{"formula": "zinc-blende GaAs", "sg": "F-43m", "case": "Ge on As's site, charge -1, no free-carrier scattering", "xc": "PBEsol (partly with r2SCAN force constants) + T-matrix and Boltzmann transport", "remark": "the same calculation in r2SCAN missed its lab check on dopants that give free carriers; the defect's scattering is probably a little low; the change in the bonds probably reaches beyond the atoms calculated", "threshold defect concentration (lowering the lattice thermal conductivity at 300 K by 10%) [cm⁻³]": 1.5e+20}
{"formula": "gas-phase reaction Al(OH)3 → Al(OH)2 + OH", "xc": "ωB97M(2)//PBE0-D3(BJ)", "remark": "not checked against measurements", "bond dissociation enthalpy at 298 K [kJ/mol]": 536.5}